DFT (r2SCAN) run on C2 Ga2 Mo3 Nb1 (space group P3m1) finished: plasma frequency = 4.61 eV, rms Fermi velocity = 4.39 ×10⁵ m/s, resistivity times mean free path = 11.1 ×10⁻¹⁶ Ω m², lowest plasma frequency = 2.39 eV, highest plasma frequency = 5.39 eV, resistivity times mean free path along best axis = 8.43 ×10⁻¹⁶ Ω m²
DFT (r2SCAN) run on Cu2 Gd2 Tl1 (space group Cmmm) finished: plasma frequency = 4.39 eV, rms Fermi velocity = 4.89 ×10⁵ m/s, resistivity times mean free path = 13.4 ×10⁻¹⁶ Ω m², lowest plasma frequency = 3.45 eV, highest plasma frequency = 4.86 eV, resistivity times mean free path along best axis = 10.9 ×10⁻¹⁶ Ω m²
DFT (r2SCAN) run on Au4 Bi2 Ga1 In1 (space group P2/m) finished: plasma frequency = 7.62 eV, rms Fermi velocity = 11.0 ×10⁵ m/s, resistivity times mean free path = 9.82 ×10⁻¹⁶ Ω m², lowest plasma frequency = 7.09 eV, highest plasma frequency = 8.28 eV, resistivity times mean free path along best axis = 8.26 ×10⁻¹⁶ Ω m²
DFT (r2SCAN) run on Ag1 Cu2 O4 (space group I4_1/a) finished: plasma frequency = 2.04 eV, rms Fermi velocity = 1.99 ×10⁵ m/s, resistivity times mean free path = 26.4 ×10⁻¹⁶ Ω m², lowest plasma frequency = 1.61 eV, highest plasma frequency = 2.23 eV, resistivity times mean free path along best axis = 22.3 ×10⁻¹⁶ Ω m²